Calculated properties

[r²SCAN] SrNiF6 (space group R-3m), at 12 GPa (remark: without LO-TO splitting): ω_max(Γ) = 691 1/cm